Computed values

r²SCAN+rVV10 gives the band of the antisymmetric C-H stretch of CH3 bonded to C (2 modes per cell) at the reacting site before the step O-H* + O-Ru(EtCp)* → (O)2Ru* + EtCpH (earlier: Ru(EtCp)(dmpd) binds at O-H and loses dmpd as Hdmpd; dmpd = 2,4-dimethylpentadienyl) on a-SiO2 (4.1 OH/nm²) (1.5 nm² per periodic cell) (remark: one small patch, and a learned potential made the glass) a mean length of the bonds involved in the stretch of 1.093 Å and a Cartesian spring constant between the bonded atoms along the internuclear axis of 29.9 eV/Å².